Computed values

formula, symmetry, case, functional, remark, net magnetic moment [μB/atom]
Zr₃VO, #63, "AFM, alternating (001) planes", N12, -, 0.00
alpha-O, #12, under 1.5 GPa pressure, mBJ, -, 1.00
Mg₃CoO₆, #148, -, DFT-PBEsol, -, 0.30
YFe2Sn2, I4/mmm, -, v2-sregTM, -, 1.05
URh₂Ge₂, #139, +2.4% uniaxial deformation along [100], PBEsol+SOC, -, 0.00
MnTiVSe₄, #8, moments alternating up-down-up-down, DFT-PBEsol, -, 0.00
Co5GaC2, Immm, -0.5% biaxial strain in the (001) plane, DFT-PBEsol, doubtful, 0.00
Ag₂Mn₂TiSe₆, #162, -, DFT-PBEsol, -, 0.68
C15 PuRu₂, -, -, DFT-PBEsol, -, 1.36
PbNi₂Br₆, #162, -, HLE16, -, 0.44
TiCo₄Al₃, #139, under 3 GPa pressure, DFT-r2SCAN, -, 0.17
SmScP₂, #166, keeping the LaScP₂ lattice, WC, -, 1.30
Hg₂CrAl₃O₈, #166, -, MS-B86bl, -, 0.21
PdPt₄Ni₃, #139, biaxially strained by +0.5% in the (110) plane, DFT-r2SCAN, -, 0.59
CrCoPd6, P4/mmm, -, DFT-HSE06, not the ground state, 0.95
GdPd₂In₃, #191, -, DFT-r2SCAN, -, 1.22